Calculated properties

crystal, space group, system, functional, magnetic moment of K (in the lowest state) [μB], relaxation volume (in the lowest state) [Å³], shortest K-Ti distance (in the lowest state) [Å], shortest K-Si distance (in the lowest state) [Å]
Ti5Si3, P63/mcm, "K migration by the vacancy mechanism, on Ti's site, paired with a vacancy of Ti", DFT-r2SCAN, 0.05, 12.9, 2.68, 2.71